r2SCAN+rVV10 run on MeOH adsorbed on hydroxylated bixbyite In2O3(111), with 3.4 bridging OH per nm², molecular adsorption, coverage 0.56 nm⁻² finished: shortest bond from adsorbate O to surface In = 2.26 Å, shortest hydrogen bond (O-H···O, from the adsorbate's H to the acceptor) = 1.54 Å, largest change in O-H bond length on adsorption = 0.059 Å, largest change in C-O bond length on adsorption = 0.009 Å, largest change in C-H bond length on adsorption = -0.002 Å